Computed values

Calculations on the point defect Pd(In) in bixbyite In2O3 (most stable configuration of each charge state) with DD-r2SCAN (remark: not checked against measurements) yield a lowest principal value of the defect elastic dipole, q = +1, Fermi energy at the valence-band maximum (expansion positive) of -8.1 eV, an elastic dipole tensor, middle principal component, q = +1, E_F at VBM, positive if the defect expands the lattice of -8.1 eV and a largest principal value of the elastic dipole tensor in charge state +1 with the Fermi level at the VBM (positive for lattice expansion) of -6.3 eV. With r²SCAN, we obtain for the point defect Al(Si) in α-quartz SiO2 (No. 154) (most stable configuration of each charge state) (remark: not checked against measurements) a lowest principal value of the defect elastic dipole, q = -1, Fermi energy at the valence-band maximum (expansion positive) of 0.9 eV, an elastic dipole tensor, middle principal component, q = -1, E_F at VBM, positive if the defect expands the lattice of 1.4 eV and a largest principal value of the elastic dipole tensor in charge state -1 with the Fermi level at the VBM (positive for lattice expansion) of 4.0 eV. Calculations on the point defect Cu(Si) in Si (most stable configuration of each charge state) with HSE yield a lowest principal value of the defect elastic dipole, q = -2, Fermi energy at the valence-band maximum (expansion positive) of -6.4 eV, an elastic dipole tensor, middle principal component, q = -2, E_F at VBM, positive if the defect expands the lattice of 0.3 eV and a largest principal value of the elastic dipole tensor in charge state -2 with the Fermi level at the VBM (positive for lattice expansion) of 0.3 eV. Calculations on N on O's site next to a vacancy of O in monoclinic HfO2 (P21/c) (in its lowest form at each charge) with HSE (remark: not checked against measurements) yield a lowest principal value of the defect elastic dipole, q = +1, Fermi energy at the valence-band maximum (expansion positive) of -3.5 eV, an elastic dipole tensor, middle principal component, q = +1, E_F at VBM, positive if the defect expands the lattice of 2.1 eV and a largest principal value of the elastic dipole tensor in charge state +1 with the Fermi level at the VBM (positive for lattice expansion) of 3.7 eV. Calculations on the point defect H(i) in Ru (minimum-energy geometry along the jump path) with RPBE (remark: the same calculation in PBEsol missed its lab check) yield a P_min, lowest principal value of the elastic dipole tensor P_ij (P > 0 for expansion) of 4.1 eV, a P_2, elastic dipole tensor eigenvalue with P_1 ≤ P_2 ≤ P_3 (positive for expansion) of 4.1 eV and a largest eigenvalue of the defect force-dipole tensor (positive when the defect expands the lattice) of 4.2 eV. With DD-r2SCAN, we obtain for the point defect Rh(i) in beta-Si3N4 (most stable configuration of each charge state) (remark: the supercell may bias an open shell's anisotropy; not checked against measurements) an algebraically smallest eigenvalue of P_ij, the elastic dipole tensor, in the 0 charge state (positive if the crystal expands) of 1.4 eV, an intermediate principal elastic dipole component, charge 0 (sign convention: positive = expansive) of 6.5 eV and an elastic dipole tensor, max. principal value (q = 0, > 0 for expansion) of 7.7 eV. With DD-r2SCAN, we obtain for the O(i)–Cl(C) center in 4H-SiC (No. 186) (most stable configuration of each charge state) (remark: not checked against measurements) an algebraically smallest eigenvalue of P_ij, the elastic dipole tensor, in the 0 charge state (positive if the crystal expands) of 22.4 eV, an intermediate principal elastic dipole component, charge 0 (sign convention: positive = expansive) of 27.8 eV and an elastic dipole tensor, max. principal value (q = 0, > 0 for expansion) of 32.8 eV. With HSE, we obtain for the point defect W(In) in InGaZnO4 (No. 10) (cation-ordered phase, lowest-total-energy configuration at each defect charge) (remark: the supercell may bias an open shell's anisotropy; not checked against measurements) a lowest principal value of the defect elastic dipole, q = +1, Fermi energy at the valence-band maximum (expansion positive) of -5.7 eV, an elastic dipole tensor, middle principal component, q = +1, E_F at VBM, positive if the defect expands the lattice of -1.6 eV and a largest principal value of the elastic dipole tensor in charge state +1 with the Fermi level at the VBM (positive for lattice expansion) of 2.4 eV.